Hg2Ni3F15 (P1) | r2SCAN+U (remark: the magnetic order is undecided) | largest site-resolved magnetic moment: 1.02 Bohr magnetons | saturation magnetization: 0.05 T | energy advantage of parallel spin alignment over the best alternative arrangement: 0.0 meV per magnetic atom
Lu4Hf3O12 (P-1) | DFT-HSE06 | calculated minimum vertical gap between the valence and conduction bands: 6.18 eV | volumetric mass density: 9.82 g/cm3 | E_compound − E_competing phases: -23 meV/atom
TlIn3Cl4 (R3) | r2SCAN+rVV10 | calculated minimum vertical gap between the valence and conduction bands: 1.21 eV
LuScNi4 (F-43m) | DFT-r2SCAN | net magnetic moment μ: 0.0 μB per atom
Mg3Pt4Zn (P4/mmm) | DFT-r2SCAN | volume: 15 A^3/atom
Heusler YPd2Sn(110) surface | DFT-r2SCAN | E_surf: 1.1 J/m^2
Ga2(HPO3)3 (P1) | DFT-PBE | volumetric mass density: 2.20 g/cm3 | E_compound − E_competing phases: 42 meV/atom | E_coh: 4.62 eV atom⁻¹
PaNF2 (Cmcm) | r2SCAN+rVV10 | formation energy from the elements: -3.0 eV atom⁻¹